Q: What does revPBE+D3(BJ) give for AuCuSn2 (space group P-3m1, No. 164)?
A: The DOS near E_F (about ±0.2 eV) is 0.319 states/eV per atom and the Fermi velocity averaged over the Fermi surface is 11.39 10⁵ m/s.

Task: estimate the PBE+U result for Gd14Pb3P12 (space group R3, No. 146).
Answer: formation energy per atom -1.00 eV atom⁻¹

Task: estimate the DFT (r2SCAN) result for hcp Ag (space group P63/mmc, No. 194).
Answer: DOS near E_F (about ±0.2 eV) 0.269 states/eV per atom and Fermi velocity averaged over the Fermi surface 14.25 10⁵ m/s

Q: What does PBE+D3(BJ) give for ZrS2 (space group P21/c)?
A: The ΔE relative to P42/nmc is -166.9 meV per atom.